Simulation summary

tetragonal HfMn2Al4 in I4/mmm, no. 139 by r2SCAN meta-GGA (remark: doubtful) -> orbital moment of the most magnetic element 0.039 μB
Ta2NiS4 in P-3m1, sheet, 2 layers by r2SCAN+rVV10 (remark: doubtful) -> orbital moment of the most magnetic element 0.056 μB
tetragonal Nb2FeB2 in P4/mbm, no. 127 by r2SCAN meta-GGA (remark: doubtful) -> orbital moment of the most magnetic element 0.054 μB
cubic TaFe in Pm-3m, no. 221, (1 1 0) slab, 6.4-Å-thick slab by r2SCAN meta-GGA (remark: doubtful) -> orbital moment of the most magnetic element 0.042 μB